Computed values

With r2SCAN, we obtain for YSc15Zr4 (P4/mmm) an occupation n_4d per Y atom of 2.4, a normalized first moment of the occupied Y 4d projected density of states about EF of -0.99 eV, an occupation n_3d per Sc atom of 1.8, a normalized first moment of the occupied Sc 3d projected density of states about EF of -0.93 eV, an occupation n_4d per Zr atom of 3.3 and a normalized first moment of the occupied Zr 4d projected density of states about EF of -0.94 eV.

Calculations on Pd8AlSb2 (C2/m) with r2SCAN yield an occupation n_4d per Pd atom of 9.4, a normalized first moment of the occupied Pd 4d projected density of states about EF of -2.94 eV, an occupation n_3p per Al atom of 2.1, a normalized first moment of the occupied Al 3p projected density of states about EF of -3.56 eV, an occupation n_5s per Sb atom of 1.5 and a normalized first moment of the occupied Sb 5s projected density of states about EF of -10.25 eV.

With r2SCAN, we obtain for Ca2Ni3N2 (Cmce) an occupation n_3d per Ni atom of 8.7, a normalized first moment of the occupied Ni 3d projected density of states about EF of -1.96 eV, an occupation n_2p per N atom of 4.5 and a normalized first moment of the occupied N 2p projected density of states about EF of -4.85 eV.

Calculations on La5AsS5 (C2/m) with r2SCAN+rVV10 yield an occupation n_5d per La atom of 1.9, an occupation n_4f per La atom of 0.2, a normalized first moment of the occupied La 4f projected density of states about EF of -2.91 eV, an occupation n_4s per As atom of 1.4, a normalized first moment of the occupied As 4s projected density of states about EF of -10.65 eV and an occupation n_4p per As atom of 3.7.

Calculations on BaSrZnGa (R3m) with r2SCAN+rVV10 yield an occupation n_4p per Ga atom of 3.6 and a normalized first moment of the occupied Ga 4p projected density of states about EF of -1.60 eV.

Calculations on La2MnRh4Ge3 (P-4m2) with r2SCAN yield an occupation n_5d per La atom of 2.1, a normalized first moment of the occupied La 5d projected density of states about EF of -2.62 eV, an occupation n_4f per La atom of 0.2, a normalized first moment of the occupied La 4f projected density of states about EF of -1.95 eV, an occupation n_3d per Mn atom of 5.5 and a normalized first moment of the occupied Mn 3d projected density of states about EF of -3.05 eV.

With r2SCAN, we obtain for Ca5Rh2Zn5 (C2/m) an occupation n_4d per Rh atom of 9.0, a normalized first moment of the occupied Rh 4d projected density of states about EF of -2.00 eV, an occupation n_3d per Zn atom of 10 and a normalized first moment of the occupied Zn 3d projected density of states about EF of -7.32 eV.

Calculations on C4H6N2O (C2/c) with r2SCAN+rVV10 yield an occupation n_2p per C atom of 2.6, a C 2p-band center vs. VBM (occupied states) of -5.00 eV, an occupation n_1s per H atom of 0.6, a H 1s-band center vs. VBM (occupied states) of -6.24 eV, an occupation n_2p per O atom of 4.7 and an O 2p-band center vs. VBM (occupied states) of -3.68 eV.

Calculations on Pt3In2As (Cmcm) with r2SCAN yield an occupation n_4s per As atom of 1.7, a normalized first moment of the occupied As 4s projected density of states about EF of -11.89 eV, an occupation n_4p per As atom of 3.4 and a normalized first moment of the occupied As 4p projected density of states about EF of -4.73 eV.

With r2SCAN, we obtain for AgSO3F (P21) an occupation n_4d per Ag atom of 10, an Ag 4d-band center vs. VBM (occupied states) of -1.06 eV, an occupation n_3p per S atom of 1.3, a S 3p-band center vs. VBM (occupied states) of -7.45 eV, an occupation n_2p per O atom of 4.9 and an O 2p-band center vs. VBM (occupied states) of -4.24 eV.

Calculations on C13H12AgN3S2 (P-1) with r2SCAN+rVV10 yield an occupation n_1s per H atom of 0.7, a H 1s-band center vs. VBM (occupied states) of -6.39 eV, an occupation n_3p per S atom of 4.2 and a S 3p-band center vs. VBM (occupied states) of -2.82 eV.

Calculations on Ba4GdPt3O12 (C2/m) with r2SCAN yield an occupation n_5p per Ba atom of 5.9, a normalized first moment of the occupied Ba 5p projected density of states about EF of -11.61 eV, an occupation n_5d per Gd atom of 1.4, a normalized first moment of the occupied Gd 5d projected density of states about EF of -3.22 eV, an occupation n_4f per Gd atom of 7.1 and a normalized first moment of the occupied Gd 4f projected density of states about EF of -2.46 eV.

Calculations on ScAuZn4 (P6/mmm) with r2SCAN yield an occupation n_3d per Sc atom of 2.4, a normalized first moment of the occupied Sc 3d projected density of states about EF of -1.96 eV, an occupation n_5d per Au atom of 9.7, a normalized first moment of the occupied Au 5d projected density of states about EF of -5.14 eV, an occupation n_3d per Zn atom of 10 and a normalized first moment of the occupied Zn 3d projected density of states about EF of -7.71 eV.

Calculations on Sc3Ni4Sn2Si2 (Immm) with r2SCAN yield an occupation n_5p per Sn atom of 3.2, a normalized first moment of the occupied Sn 5p projected density of states about EF of -2.73 eV, an occupation n_3p per Si atom of 3.2 and a normalized first moment of the occupied Si 3p projected density of states about EF of -3.57 eV.

With r2SCAN, we obtain for Ti4Ag3 (I4/mmm) an occupation n_3d per Ti atom of 2.9, a normalized first moment of the occupied Ti 3d projected density of states about EF of -1.36 eV, an occupation n_4d per Ag atom of 9.8 and a normalized first moment of the occupied Ag 4d projected density of states about EF of -5.19 eV.

Calculations on AgGa4Al3 (C2/m) with r2SCAN yield an occupation n_4d per Ag atom of 9.7, a normalized first moment of the occupied Ag 4d projected density of states about EF of -5.97 eV, an occupation n_4s per Ga atom of 1.2, a normalized first moment of the occupied Ga 4s projected density of states about EF of -5.66 eV, an occupation n_4p per Ga atom of 1.9 and a normalized first moment of the occupied Ga 4p projected density of states about EF of -4.30 eV.